Computed values

Formula  Symmetry  Case  Theory  Remark  Result
disordered RuO2 layer on Ru(0001), with 3.8 OH per nm² (a model of ruthenium's native oxide)  -  reaction MoF6 → MoF5* + F*, simulation cell cross-section 1.57 nm²  rev-vdW-DF2//r2SCAN+rVV10  r2SCAN+rVV10 missed its lab check on barriers; a lower path may exist; a structure isn't fully relaxed; its electronic state is in doubt; one patch of a glass that a learned potential made; the saddle may be that of another motion  transition-state energy (relative to the separated reactants) -0.48 eV
reaction 3 Al(CH3CH(CH2)CH3)3(g) + 4 Ti(CH3)Cl3(g) → Al3Ti(s) + 3 TiCl4(g) + 5/2 CH3CH(CH3)CH3(g) + 13/2 CH3C(CH2)CH3(g) + 4 CH4(g)  -  -  RPBE//rev-vdW-DF2  this method missed its lab check, putting depositions too far uphill  electronic reaction energy -3.42 eV; reaction free energy with each gas at 1 bar (200 °C) -9.42 eV; reaction free energy with each gas at 1 bar (300 °C) -10.60 eV; reaction free energy with each gas at 1 bar (400 °C) -11.76 eV
the first transition state in the aqueous cleavage of the Si-Si bond of SiH(SiH3)2-SiH3 (a cluster model of silicon) by HF2⁻  -  3 further explicit waters, etchant at 1 mol/L, associative path; at this point: Si-F forms and 2 H transfers  B3LYP-D4/C-PCM  -  Si-Si distance (bond to the leaving group) 2.433 Å; magnitude of the imaginary frequency 134 cm-1; Si-F distance (forming bond) 2.090 Å; angle between the forming bond and the bond to the leaving group 175 degrees
O_i in a-In-Zn-O (In:Zn = 5:1)  -  site that forms a peroxide in charge state 0, with O–In bond lengths of 2.13 and 2.21 Å for one O and 2.14, 2.33 and 2.63 Å for the other  HSE06 (relaxed in HSE06)  a learned potential made the glass; not checked against measurements, and a related check on crystals missed; one site in one model  effective correlation energy U -1.04 eV
oxygen vacancy point defect in non-crystalline In2O3  -  model 3 (180 atoms/cell)  DFT-r2SCAN  a learned potential made the glass; not checked against measurements; the RPA puts such levels lower in energy  transition level below conduction band (+2/0, between each charge's most stable site) -0.65 eV
amorphous In-Zn oxide (In:Zn = 1:1)  -  O atom (bonded to 3 In and 1 Zn; 2.85 Å from the defect) at interstitial H (charge -1; as H on metal; nearest metals In at 1.7 Å, In at 1.9 Å, In at 2.7 Å, In at 2.8 Å and In at 3.4 Å)  LAK on r2SCAN geometries  such values missed their lab check; a learned potential made the glass; usually not the lowest form at this charge; the sign means little, as η is near 1  quadrupole coupling C_Q of ¹⁷O -2.37 MHz
a single Ru adatom at a B step (with a triangular microfacet), with Ag in every third site of its edge, of Ru(0001)  -  -  transition-state theory on RPBE with PBEsol's prefactor  the same calculation in r2SCAN+rVV10 missed its lab check on barriers; the adatom is metastable, as it's lower once it enters or rearranges the surface; functionals disagree on its spin; the added element's arrangement is assumed; the prefactor is assumed, and may be tenfold off  rate per path of descending the step by exchange (25 °C) 190 s⁻¹; rate per path of descending the step by exchange (100 °C) 22000 s⁻¹; rate per path of descending the step by exchange (250 °C) 4.9e+06 s⁻¹; rate per path of descending the step by exchange (400 °C) 9.7e+07 s⁻¹
amorphous organosilica (SiCOH) with a quarter of its siloxane linkages replaced by Si-CH2-Si (represented by Si32C16O48H32)  -  one CO2 molecule, in the ring of 8 Si and 8 O atoms forming one cell's bottleneck, centred 2.13 Å from the nearest atom of the undisturbed network, closest approach 2.10 Å (O to H)  r2SCAN on r2SCAN+rVV10 geometries  not checked against measurements; the glass is a bond-switching model  barrier to permeation (highest point of the easiest path through the glass, relative to the free gas) 0.38 eV; barrier to diffusion (highest point of the easiest path through the glass, relative to the lowest site) 0.55 eV
Y-substituted Pbca Hf0.5Zr0.5O2 (antipolar orthorhombic), Y/(all cations) = 6.25%, compensating O vacancy site fraction = 1.56%  -  Hf15Zr15Y2O63 SQS supercell, one configuration, matched to the polar phase's (001) plane at -2% biaxial strain, own lowest-energy orientation  HSE06 on r2SCAN+rVV10 geometries  not checked against measurements  theoretical band gap (counting any defect levels) 5.07 eV
a-SrTiO3  -  reaction Ti-O + H2O → Ti-OH + H-O of one molecule with one Ti-O bond, lowest of all such bonds tested  r2SCAN on r2SCAN+rVV10 geometries  barely checked against measurements; a learned potential made the glass; probably about 0.2 eV too low, to judge by coupled cluster on molecules; the search is unsure in glasses with a metal; the molecule may have easier ways to react; the attacked bond doesn't fully break; a higher saddle may lie on the way  transition-state energy (relative to the free gas and the empty glass) -0.40 eV
AlMe3 adsorbed on a free monolayer of h-BN  -  not dissociated, surface concentration 0.74E14 cm-2  RPBE-D3//r2SCAN+rVV10  not checked against measurements  adsorption energy (against half a free Al2Me6 molecule) -0.07 eV
gaseous InMe(dmae)⁻  -  singlet, anion of: (2-dimethylaminoethoxo)(methyl)indium  ωB97X-D3(BJ)  -  Hirshfeld charge on the In atom -0.06 e; Hirshfeld charge on the methyl ligand -0.41 e; Hirshfeld charge on the 2-dimethylaminoethoxo ligand -0.52 e
isolated V⁰–Cu⁰ atom pair  -  collision: head-on, energy: CM frame, electronic state: lowest found  scalar-relativistic Hartree-Fock  not checked against measurements  distance of closest approach (at 3000 eV) 0.3595 Å
single Na atom adsorbed on a suspended 2H-WS2 monolayer  -  -  rev-vdW-DF2  -  most stable charge with Fermi level in mid gap 1 e
fluorite-type Al2Pt  -  -  RPBE//rev-vdW-DF2  not checked against measurements  harmonic free energy of formation at 200 °C -0.861 eV/atom; harmonic free energy of formation at 300 °C -0.857 eV/atom; harmonic free energy of formation at 400 °C -0.853 eV/atom
GaInZnO4  #160  F_O defect, substitutional site 3a, first coordination shell 1 × Ga and 3 × Zn, average site-to-neighbour distance 1.98 Å  DFT-r2SCAN  -  distance from the F atom to its nearest neighbour, Zn (charge +1) 2.13 Å; displacement of the F atom from the lattice site (charge +1) 0.11 Å